DFT results

Crystal; Symmetry; Theory; Result
Ba₂LaInO₅; Cmc2₁; r²SCAN; "elastic tensor component C11 169 GPa; elastic tensor component C12 77.3 GPa; elastic tensor component C13 44.8 GPa; elastic tensor component C22 163 GPa; elastic tensor component C23 76.2 GPa; elastic tensor component C33 85.0 GPa"
FeCo₅Ge₃; P6₃/mcm; r²SCAN; "elastic tensor component C11 311 GPa; elastic tensor component C12 168 GPa; elastic tensor component C13 107 GPa; elastic tensor component C33 315 GPa; elastic tensor component C44 32.8 GPa"
Fe₂P₂O₇·2H₂O; P2₁/c; r2SCAN+U; "elastic tensor component C11 140 GPa; elastic tensor component C12 41.4 GPa; elastic tensor component C13 35.5 GPa; elastic tensor component C22 87.6 GPa; elastic tensor component C23 45.9 GPa; elastic tensor component C33 118 GPa"
IrTaO₄; I4₁md; r²SCAN; "elastic tensor component C11 554 GPa; elastic tensor component C12 35.7 GPa; elastic tensor component C13 213 GPa; elastic tensor component C33 356 GPa; elastic tensor component C44 88.7 GPa; elastic tensor component C66 28.6 GPa"
LiAgF₅; I-4; r²SCAN; elastic tensor component C16 2.3 GPa
BaAlGe₃; Fmm2; r²SCAN; "elastic tensor component C11 99.8 GPa; elastic tensor component C12 60.8 GPa; elastic tensor component C13 22.8 GPa; elastic tensor component C22 97.6 GPa; elastic tensor component C23 22.2 GPa; elastic tensor component C33 118 GPa"
K₃GdSi₂O₇; P6₃/mcm; r²SCAN; "elastic tensor component C11 152 GPa; elastic tensor component C12 66.4 GPa; elastic tensor component C13 57.1 GPa; elastic tensor component C33 167 GPa; elastic tensor component C44 45.2 GPa"
Ba₂Pt₂In; Immm; r²SCAN; "elastic tensor component C11 103 GPa; elastic tensor component C12 54.6 GPa; elastic tensor component C13 49.2 GPa; elastic tensor component C22 87.1 GPa; elastic tensor component C23 35.4 GPa; elastic tensor component C33 71.9 GPa"
ZnIn₂VO₆; P1; r2SCAN+U; "elastic tensor component C45 4.6 GPa; elastic tensor component C46 0.9 GPa; elastic tensor component C56 13.9 GPa"
distorted inverse spinel LiCuVO₄; -; r²SCAN; "elastic tensor component C44 45.2 GPa; elastic tensor component C55 57.1 GPa; elastic tensor component C66 59.0 GPa"
Gd₂SiO₅; C2/c; r²SCAN; "elastic tensor component C44 55.0 GPa; elastic tensor component C55 71.6 GPa; elastic tensor component C66 43.9 GPa; elastic tensor component C15 -9.6 GPa; elastic tensor component C25 -2.1 GPa; elastic tensor component C35 24.1 GPa"
TiRu6Al5; Cmmm; r²SCAN; "elastic tensor component C44 127 GPa; elastic tensor component C55 122 GPa; elastic tensor component C66 98.3 GPa"